{"compound": "one excess Ag atom in hydrogenated a-SiN at 20 at.% H", "system": "total cell charge +1, mean over cells of the lowest-energy site", "method": "r²SCAN", "remark": "this method missed its lab check; the glass is a bond-switching model; the guest binds to a flaw of the glass in some cells", "distance from Ag to its nearest atom [Å]": 2.07}
{"compound": "monoclinic HfO2", "space_group": "P21/c", "system": "yttrium-copper pair (Y_Hf–Cu_i), charge state 0", "method": "r²SCAN", "remark": "such values missed their lab check", "initial-state O 1s binding-energy shift from the perfect crystal (one atom 1.5 Å from the defect's centre) [eV]": 0.30, "initial-state O 1s binding-energy shift from the perfect crystal (one atom 1.6 Å from the defect's centre) [eV]": -0.05, "initial-state O 1s binding-energy shift from the perfect crystal (one atom 2.3 Å from the defect's centre) [eV]": -0.28, "initial-state O 1s binding-energy shift from the perfect crystal (one atom 2.5 Å from the defect's centre) [eV]": -0.20, "initial-state O 1s binding-energy shift from the perfect crystal (one atom 2.7 Å from the defect's centre) [eV]": 0.45, "initial-state O 1s binding-energy shift from the perfect crystal (one atom 3.1 Å from the defect's centre) [eV]": -0.21}
{"compound": "Hf", "space_group": "P63/mmc", "system": "beryllium diffusing by the vacancy mechanism, Hf-site substitutional–vacancy pair, vacancy also on the Hf site", "method": "r²SCAN", "remark": "this method missed its lab check on differences between solutes", "activation energy of diffusion with equilibrium vacancies [eV]": 3.42, "activation energy of diffusion at a fixed vacancy concentration [eV]": 0.90}
{"compound": "4H-CSi", "system": "beryllium-oxygen pair (Be_Si–O_i), 4H polytype, charge -1, Cs symmetry, local vibrational mode: the 3rd highest of 4, in a phonon gap", "method": "r²SCAN", "share of the mode's kinetic energy (on a C 1.82 Å from the defect's Be)": 0.25, "share of the mode's kinetic energy (on a C 1.81 Å from the defect's Be)": 0.22, "share of the mode's kinetic energy (on the defect's Be)": 0.08, "share of the mode's kinetic energy (on a Si 1.67 Å from the defect's O)": 0.04, "share of the mode's kinetic energy (on the defect's O)": 0.04, "share of the mode's kinetic energy (on a C 1.93 Å from the defect's Be)": 0.03}
{"compound": "(110) face of In0.5Ga0.5As with no preadsorbed species", "system": "etch step *AsH2 + *AsH → *As + AsH3(g) (AsH3 forming from AsH2 and a neighbouring AsH; once the site has reacted with 3 HBr), simulation cell of 1.46 nm²", "method": "r2SCAN+rVV10", "remark": "the alloy is an ordered stand-in; the initial surface may have a lower form", "zero-point correction to the activation barrier [eV]": -0.12}
{"compound": "HF-mediated Si–O bond scission in the SiO2 model cluster Si(OH)3-OSi(OH)3 in water", "system": "1 M etchant, 4 more waters treated explicitly, associative channel", "method": "LC-ωPBE-D3(BJ)/SMD//B3LYP-D4", "remark": "this method missed its lab check; the change with temperature is unreliable", "log10 of the Eyring rate per bond in s⁻¹ (80 °C, 1 mol/L of etchant)": 2.0}
{"compound": "(0001) face of wurtzite-structure ZnO after hydroxylation, carrying 5.6 OH bridges per nm²", "system": "surface O atom (bonded to H and 2 Zn; donating an H bond to O; 0.2 Å above the adsorbate-free surface's top heavy atom) beside the adsorbed product of the step O-ZnEt* + H2O2 → O-Zn(OEt)* + H2O (earlier: ZnEt2 binds at O-H and loses Et as C2H6), coverage 0.92 × 10¹⁴ cm⁻²", "method": "r2SCAN ΔSCF on r2SCAN+rVV10 geometries", "remark": "its lab check passed, but had no case like this; the slab has an unscreened polarization field; the slab's own field lowers the top's lines by roughly 0.2 eV against the substrate's; the product may have lower forms", "core-level O 1s binding energy (from the vacuum level of the adsorbate-free surface, calibrated to one measured line) [eV]": 533.32, "core-level O 1s binding-energy shift (relative to the substrate's own line) [eV]": 0.04, "initial-state part of the O 1s shift (relative to the substrate's own line) [eV]": -0.69}
{"compound": "GaN", "system": "manganese-beryllium pair (Mn_Ga–Be_i), charge +2, spin 2, about Cs symmetry, nucleus: Ga with 4 N at 1.94 to 1.98 Å, 3.22 Å from the atom with the most spin", "method": "r2SCAN on HSE06 geometries", "quadrupole coupling eQVzz/h of ⁶⁹Ga [MHz]": 7.79, "net spin on the atom (in its Voronoi cell) [electrons]": 0.009}
{"compound": "a single W adatom at a close-packed step of Ta(110)", "method": "GGA-PBEsol", "remark": "the same calculation in r2SCAN+rVV10 missed its lab check on barriers", "hopping barrier on the upper terrace [eV]": 0.735, "hopping barrier along the step's foot [eV]": 0.682, "barrier for descending the step by a hop, from its upper edge [eV]": 2.482, "Ehrlich-Schwoebel barrier by a hop (descent saddle less terrace saddle) [eV]": 1.604, "barrier for descending the step by exchange, from its upper edge [eV]": 0.295, "Ehrlich-Schwoebel barrier by exchange (descent saddle less terrace saddle) [eV]": -0.583}
{"compound": "MgO", "system": "scandium-scandium pair (Sc_Mg–Sc_Mg), charge +1, spin 1/2, about D2h symmetry, nucleus: O with 6 Mg at 2.06 to 2.11 Å, 4.73 Å from the atom with the most spin, mean of 4 alike", "method": "HSE06", "principal ¹⁷O hyperfine value (smallest in size) [MHz]": -0.43, "principal ¹⁷O hyperfine value (middle in size) [MHz]": -0.45, "principal ¹⁷O hyperfine value (largest in size) [MHz]": -0.70, "core-polarization part of the isotropic ¹⁷O hyperfine coupling [MHz]": 0.01}
{"compound": "the gas-phase protolysis SiI2(OCH3)2 + HI → SiI3OCH3 + CH3OH", "method": "ωB97X-D3(BJ)", "reaction entropy at 298 K and 1 bar [J/(mol K)]": 24.1, "zero-point contribution to the reaction enthalpy [kJ/mol]": 9.9}
{"compound": "beta-Ga2O3", "space_group": "C2/m", "system": "substitutional vanadium on the gallium site, Ga site, CN = 6 (O), d_avg = 2.00 Å, M = 1 μB (q = +1), 2 μB (q = 0)", "method": "HISS", "remark": "such values missed their lab check", "vertical emission energy if radiative (electron capture at charge +1) [eV]": 1.72, "vertical photoionization energy (electron release from charge 0) [eV]": 3.95}